Calculated properties

crystal & space group & method & isotropic aggregate V_S [km/s] & Θ_D (elastic) [K] \\
\hline
Al4PAs3 & P-4m2 & PBEsol & 3.474 & 409.2 \\
Ca2HfZrP4 & P2/m & PBEsol & 3.438 & 415.7 \\
AlB2GaN4 & R3m & PBEsol & 5.614 & 916.5 \\
Fe3TiZr2 & R-3m & PBEsol & 2.757 & 376.8 \\
As3Au2Ba3Pt & R32 & PET-MAD-S 1.6 (machine-learned potential) & 1.916 & 211.5 \\
LaO8V2Y & I-4m2 & PET-OMAD-S (machine-learned potential) & 3.123 & 430.3 \\
Al3InP3Sb & P3m1 & HSE06 & 3.340 & 384.6 \\
Al2AsSb & P-4m2 & LDA & 2.920 & 329.9 \\
H3K2Rb & Immm & PBEsol & 1.713 & 196.2 \\
GeSnSSe & Cm & PBEsol & 1.992 & 231.6 \\
BaScAgSe3 & Cmcm & PBEsol & 2.182 & 249.3 \\
Fe2GeMn4Si5 & Imm2 & SevenNet-0 (machine-learned potential) & 2.993 & 418.4 \\
CuPd5V2 & I4/mmm & SevenNet-0 (machine-learned potential) & 2.146 & 295.3 \\
titanium orthosilicate & Cmmm & PBEsol & 5.934 & 939.6 \\
AgScZr2 & Pmm2 & PBEsol & 2.361 & 286.0 \\
La2PtRuSi6 & Amm2 & HSE06 & 3.256 & 410.9 \\